LaPd2Sn (space group R-3m)
functional: rSCAN
V/N: 22.5 A^3/atom

CdZn3Se3Te (space group Cm), +1.5% uniaxial strain along [001]
functional: PBEsol
frequency of the lowest Γ-point optical mode (negative values denote imaginary frequencies): 29.21 1/cm

WTi2C3 (space group Cm)
functional: PET-MAD-S 1.6 (machine-learned potential)
V/N: 10.5 A^3/atom

NbRu2Mo3 (space group Amm2)
functional: PBEsol
V/N: 15.1 A^3/atom